Calculations on SrAsH (space group R3m, No. 160) with evGW@r²SCAN yield a calculated maximum bandgap in the neighbourhood of the Fermi energy of 1.771 eV and a calculated E_gap (HOMO-LUMO) of 1.771 eV. With DFT-LDA, we obtain for GaAl₇P₃As₅ (space group Pm, No. 6) a calculated maximum bandgap in the neighbourhood of the Fermi energy of 1.282 eV and a calculated E_gap (HOMO-LUMO) of 1.282 eV.